First-principles data

DFT-LDA gives N incorporated on the O sublattice in orthorhombic ordered Mg0.25Zn0.75O in I222 (-1.5% (100) epitaxial strain, dopant fraction 1/16) a total magnetic moment per cell of 1 Bohr magnetons and a largest local magnetic moment (spin contribution) of 0.494 Bohr magnetons.

TASK gives a neutral interstitial H atom in 3C-gallium(III) phosphide (32-atom simulation cell) a total magnetic moment per cell of 1 Bohr magnetons and a largest local magnetic moment (spin contribution) of 0.169 Bohr magnetons.

DFT (PBEsol) gives a neutral As vacancy defect (site 1 of 6) in trigonal ordered Ga0.5Al0.5As in P3m1 (48-atom simulation cell) (remark: doubtful: the moment doesn't fit the electron count, so bands are partly filled on this k-mesh) a total magnetic moment per cell of 0.778 Bohr magnetons and a largest local magnetic moment (spin contribution) of 0.048 Bohr magnetons.

WC predicts that a neutral H interstitial in LiMnO2 in Fddd (32-atom cell) has a total magnetic moment per cell of 1 Bohr magnetons and a largest local magnetic moment (spin contribution) of 4.222 Bohr magnetons.

PBE+D3(BJ) predicts that Sb incorporated on the Se sublattice (site 1 of 3) in trigonal HfSnSSe3 in P3m1 (sublattice concentration 1/12) (remark: doubtful: the moment doesn't fit the electron count, so bands are partly filled on this k-mesh) has a total magnetic moment per cell of 0.766 Bohr magnetons and a largest local magnetic moment (spin contribution) of 0.129 Bohr magnetons.

DFT (PBEsol) predicts that N substituting for O (next to 2 La, 2 Lu and 1 Y) in La2YLuO6 in Pm (1 in 24) has a total magnetic moment per cell of 1 Bohr magnetons and a largest local magnetic moment (spin contribution) of 0.806 Bohr magnetons.

DFT (PBE) predicts that a neutral Ti vacancy defect in tetragonal ordered Sr0.5Ca0.5TiO3 in I-42m (40-atom simulation cell) has a total magnetic moment per cell of 4 Bohr magnetons and a largest local magnetic moment (spin contribution) of 0.363 Bohr magnetons.

DFT (PBEsol) gives a neutral Sb self-interstitial in orthorhombic ordered AlAs0.75Sb0.25 in Pmm2 (32-atom simulation cell) (remark: doubtful: the moment doesn't fit the electron count, so bands are partly filled on this k-mesh) a total magnetic moment per cell of 0.821 Bohr magnetons and a largest local magnetic moment (spin contribution) of 0.122 Bohr magnetons.

r2SCAN meta-GGA gives Zn substituting for In (site 2 of 3) in InAlN2 in P3m1 (11.1% Zn) (remark: doubtful) a total magnetic moment per cell of 0.003 Bohr magnetons and a largest local magnetic moment (spin contribution) of 0.000 Bohr magnetons.

DFT (PBEsol) predicts that a neutral Ga vacancy defect (next to 3 As and 1 P) in trigonal ordered Ga0.75Al0.25P0.75As0.25 in P3m1 (32-atom simulation cell) (remark: doubtful) has a total magnetic moment per cell of 0.445 Bohr magnetons and a largest local magnetic moment (spin contribution) of 0.120 Bohr magnetons.

DFT (PBEsol) gives As incorporated on the S sublattice in tetragonal AGS (sublattice concentration 1/16) a total magnetic moment per cell of 1 Bohr magnetons and a largest local magnetic moment (spin contribution) of 0.189 Bohr magnetons.

r2SCAN+D3(BJ)-ATM gives As incorporated on the S sublattice (site 1 of 3) in trigonal Hf2ZrS6 in P-3m1 (sublattice concentration 1/24) (remark: doubtful: the moment doesn't fit the electron count, so bands are partly filled on this k-mesh) a total magnetic moment per cell of 0.750 Bohr magnetons and a largest local magnetic moment (spin contribution) of 0.220 Bohr magnetons.